Simulation summary

Crystal & Case & Functional & Remark & (0/-1) charge transition level above the VBM of amorphous InGaZnO4 [eV] \\
\hline
a Ga vacancy with added 2 H near the interface of amorphous Al2O3 on amorphous InGaZnO4 & 2.2 Å into the amorphous InGaZnO4 from interface 1 & TASK & one site in one model; a metastable level in HSE06; the glass itself may hold the carrier; the passivant doesn't stay bonded at the defect; includes a wider rearrangement of the stack; an unsure charge correction; the same calculation in HSE06 missed its lab check & 0.28 \\